First-principles data

| Formula | Space group | Theory | Field gradient Vzz (Na) [×10²¹ V/m²] | Field gradient's asymmetry (Na) | Quadrupole coupling size (Na) [MHz] | Highest NQR line (Na) [MHz] | Field gradient Vzz (Sr) [×10²¹ V/m²] | Field gradient's asymmetry (Sr) |
|---|---|---|---|---|---|---|---|---|
| sodium strontium plutonium oxide NaSr₂PuO₆ | P2₁/c, No. 14 | r2SCAN+U | -0.28 | 0.57 | 0.702 | 0.369 | -4.63 | 0.43 |